First-principles data

* InxAl1−xAs (x = 0.4375)–In0.5Al0.0625Ga0.4375As heterointerface on a (001) InP substrate: HSE06 + spin-orbit coupling conduction band offset of the second layer with respect to the first layer -0.536 eV, valence band offset of the first layer with respect to the second layer -0.250 eV, calculated E_g(first layer) 1.528 eV, calculated E_g(second layer) 0.742 eV
* cubic VH2(111) contact to hexagonal AlN(10-10): r2SCAN+rVV10 with HSE06 band edges (remark: this method failed a lab check: a barrier's change between two metals on one substrate) Schottky barrier height for electrons 2.77 eV, Schottky barrier height for holes 2.88 eV
* tetragonal CuAlSe2(110)/cubic AlP(110): r2SCAN+rVV10 with HSE06 band edges (remark: this method missed its lab check) conduction band offset of the film with respect to the substrate 0.36 eV
* GaN channel with an a-Sc0.7Ta0.3O1.8 dielectric: r2SCAN with hybrid band edges (remark: a learned potential made the glass) valence band discontinuity (barrier for holes) 1.194 eV
* L21 Co2MnAl(111) covered by rhombohedral PtTe(0001): r2SCAN+rVV10 separation work 2.56 J m-2, closest atomic contact across the interface 2.55 Å, contact potential difference Φ(film) − Φ(substrate) 0.58 eV
* crystalline AlNb on amorphous Al2O3 with 7 O/nm² between them: r2SCAN (remark: a learned potential made the glass; this method failed its lab check) effective work function 3.974 eV
* InGaAs2 channel with an a-SiO2 dielectric: dielectric-dependent PBE0 (remark: a learned potential made the glass; this method failed its lab check) calculated E_g (insulator) 9.830 eV
* interface between Pt5Ga3 and ZnO(0001): r2SCAN with HSE06 band edges (remark: this method failed its lab check) Schottky barrier height for electrons 0.15 eV, Schottky barrier height for holes 2.35 eV
* interface between MoRu and a-ZrO2: r2SCAN (remark: a learned potential made the glass) work function of the separated electrode 4.252 eV, unrelaxed work of separation 2.786 J m-2
* crystalline Ta3NbN4 on amorphous Al2O3: r2SCAN (remark: a learned potential made the glass) work function of the separated electrode 4.890 eV, unrelaxed work of separation 1.151 J m-2
* rhombohedral KHoS2(10-14)/chalcopyrite CuAlTe2(110): r2SCAN+rVV10 with HSE06 band edges (remark: 4f levels left out) valence band offset of the film with respect to the substrate -1.93 eV, conduction band offset of the film with respect to the substrate -0.86 eV
* interface between Nb3Te4 and Si(001): r2SCAN with HSE06 band edges (remark: this method failed its lab check) Schottky barrier height for electrons 0.53 eV, Schottky barrier height for holes 0.59 eV